DFT results

triclinic C₂₄H₂₂N₄O₈S₂ [P1̄, #2] | r2SCAN+rVV10 | average volume per atom: 10 A^3/atom